r2SCAN+rVV10 on rescaled PBEsol geometries predicts that the solute In on the (111) surface of Rh (space group Fm-3m) (unreconstructed, with the B step (close-packed, with a triangular microfacet), on the vicinal (332) surface with terraces 12.3 Å wide, one In per 8.0 Å of step) (remark: this method missed its lab check; run without spin, though the metal is nearly magnetic) has an E$_{terrace}$ − E$_{step}$ (total energies at the most stable site of each kind, positive if the step is preferred) of 0.32 eV, a change in step energy per unit length on moving In from the terrace to the step of -40 meV/Å, a base-10 logarithm of the occupation of the most favourable step site relative to the most favourable terrace site (dilute Boltzmann approximation, 25 °C) of 5.4, a base-10 logarithm of the occupation of the most favourable step site relative to the most favourable terrace site (dilute Boltzmann approximation, 200 °C) of 3.4 and a base-10 logarithm of the occupation of the most favourable step site relative to the most favourable terrace site (dilute Boltzmann approximation, 400 °C) of 2.4.

rev-vdW-DF2 gives the reaction Si3H8* → SiH3SiH2SiH2* + H* on Si-terminated C54-TiSi2(111) precovered with 8.8 Br per nm² (1.36 nm² cell) (remark: this method missed its lab check on clean surfaces' barriers; the surface itself rearranges; the layer rearranges into a lower form than its reference; it may split as it lands; the layer has a lower arrangement that the search missed; counts from the reactant's rearranged layer; the top may be too high, as its layer is in a higher form than the reactant's; the search may have missed a lower arrangement of the layer; may include a further rebuilding of the surface; the layer is metastable) a reaction barrier measured from the adsorbed reactant of 2.16 eV.

rev-vdW-DF2 predicts that an ordered monolayer of the thiol C11H22S (R-SH → RS* + ½ H2, R = undec-10-enyl) on bare Au(111) (3.92 molecules per nm², 2 per cell) (remark: not checked against measurements; without the metal adatoms that real thiolates bind; without the herringbone reconstruction) has a ΔE$_{rxn}$ per molecule (vs uncoated surface + gas, negative if favourable) of -1.38 eV and an area-normalised energy of reaction between the uncoated substrate and the vapour (negative when exothermic) of -5.4 eV/nm².

optB88-vdW on rev-vdW-DF2 geometries predicts that an ordered monolayer of the alkyne C20H38 (R-C≡CH → RCC* + ½ H2, R = octadecyl) on bare Ag(111) (4.63 molecules per nm², 1 per cell) (remark: this kind of calculation missed its lab check; such changes were mostly too negative; noisy by about 0.05 eV) has a coating-induced work function change of -1.56 eV.

r²SCAN predicts that substitutional Zn on the Co site in cubic cobalt disilicide (space group Fm$\bar{3}$m) has a q$_{Bader}$(Zn) of -0.50 e, an atomic magnetic moment of zinc of 0 Bohr magnetons, a relaxation volume of 6.9 Å^3 and a minimum Zn-Si distance of 2.44 Å.

PBE0-D3(BJ)/SMD//B3LYP-D4 with 12 explicit outer waters predicts that the deprotonation of [Pd(C$_3$H$_2$O$_4$)(H$_2$O)$_2$] to [Pd(C$_3$H$_2$O$_4$)(OH)(H$_2$O)]⁻ and H⁺ in aqueous solution (ligand, in any protonation state: malonate) (remark: the same calculation in ωB97M-V/SMD missed its lab check; the method's mean absolute error on like measurements is 2.2 log units) has a pKa (25 °C) of 4.8.

ωB97X-D3(BJ) predicts that Si(CH$_3$)$_4$ + N$_2$H$_4$ → Si(CH$_3$)$_3$(NHNH$_2$) + CH$_4$ (gas-phase protonolysis) has an activation entropy ΔS‡ at 298 K and 1 bar for the singlet pathway from isolated reactants of -148.0 J/(mol K) and a ZPE(TS) − ΣZPE(isolated reactants) for the singlet path of -3.8 kJ mol⁻¹.

r2SCAN + one-dimensional multiphonon theory with HSE06 coupling gives a Ga-site vacancy adjacent to substitutional N on the O site in monoclinic gallium oxide (CN(Ga site) = 4 O at 1.84 Å on average, CN(O site) = 3 Ga at 1.87 Å on average, total moment 0 μ_B in the +2 charge state and 1 μ_B in the +1 charge state) (remark: one charge is never the lowest (negative U); the same atoms are lower as another defect; it has rearranged away from the named sites; the host also self-traps holes; the repulsion is overstated; depends on where the coupling is taken; such values missed their lab check badly, and real capture can be far faster) a direct non-radiative multiphonon capture cross-section for holes at 300 K, defect initially in charge state +1 of 1.8e-20 cm².